DFT results

According to transition-state theory on rev-vdW-DF2//r2SCAN+rVV10, trimethylaluminium adsorbed on a full inhibitor layer of aniline (bound by aniline → C6H6N* + ½ H2; 2.0 per nm²) on bare W(110) (1.48 nm² cell, gas at 10 Pa) (remark: not checked against measurements; with estimated vibrations) has a log10 of the equilibrium fractional coverage by the intact molecule, ignoring reactions (250 °C) of -3.4. At the transition-state theory on rev-vdW-DF2//r2SCAN+rVV10 level, Ge2H6 adsorbed on a-SiO2 (4.1 OH/nm²) (1.45 nm² supercell, gas pressure 10 Pa) (remark: not checked against measurements; one patch of a glass that a learned potential made; the slab has a lower form) shows a log10 of the equilibrium fractional coverage by the intact molecule, ignoring reactions (250 °C) of -7.5. At the transition-state theory on rev-vdW-DF2//r2SCAN+rVV10 level, (cyclopentadienyl)tris(dimethylamido)hafnium adsorbed on a full inhibitor layer of CF3COOH (bound by CF3COOH + NH2* → C2O2F3* + NH3; 3.4 per nm²), less one molecule per cell, on a-Si3N4 with 4.3 NH2/nm² and 4.3 NH/nm² (1.16 nm² supercell, gas pressure 10 Pa) (remark: not checked against measurements; one patch of a glass that a learned potential made; the slab has a lower form; with estimated vibrations) shows a log10 of the equilibrium fractional coverage by the intact molecule, ignoring reactions (250 °C) of -7.6. According to transition-state theory on ωB97M-V//r2SCAN+rVV10, trichloro(cyclopentadienyl)hafnium adsorbed on a-Al2O3 (7.2 OH/nm²) (1.11 nm² supercell, gas pressure 10 Pa) (remark: not checked against measurements; includes a surface proton's move; one patch of a glass that a learned potential made; the slab has a lower form) has a log10 of the equilibrium fractional coverage by the intact molecule, ignoring reactions (250 °C) of 0.0. According to transition-state theory on optB88-vdW//r2SCAN+rVV10, HfCl4 adsorbed on a full inhibitor layer of trimethylamine (bound by NMe3 → C3H8N* + ½ H2; 3.2 per nm²), less one molecule per cell, on Ru(0001) (clean surface) (1.57 nm² supercell, gas pressure 10 Pa) (remark: not checked against measurements; with estimated vibrations) has a log10 of the equilibrium fractional coverage by the intact molecule, ignoring reactions (250 °C) of 0.0. According to transition-state theory on r2SCAN+rVV10, tricarbonyl(2,3-dimethylbutadiene)ruthenium adsorbed on pristine (100) surface of TiN (1.16 nm² supercell, gas pressure 10 Pa) (remark: not checked against measurements) has a log10 of the equilibrium fractional coverage by the intact molecule, ignoring reactions (250 °C) of -0.1. At the transition-state theory on r2SCAN+rVV10 level, Mo(CO)6 adsorbed on a full inhibitor layer of isopropanol (bound by iPrOH → C3H7O* + ½ H2; 3.9 per nm²), less one molecule per cell, on Mo(110) (clean surface) (1.54 nm² supercell, gas pressure 10 Pa) (remark: not checked against measurements; with estimated vibrations) shows a log10 of the equilibrium fractional coverage by the intact molecule, ignoring reactions (250 °C) of -10.2.